Calculated properties

Within MACE-MPA-0 (machine-learned potential), orthorhombic ScTaO4 (scandium tantalate) (space group Cmc21, no. 36) is found to have a volume of 13 A^3/atom. monoclinic ordered Nb0.5Ta0.5TiO4 (space group C2/m, no. 12) was studied in PBEsol, where its volume equals 11 A^3/atom.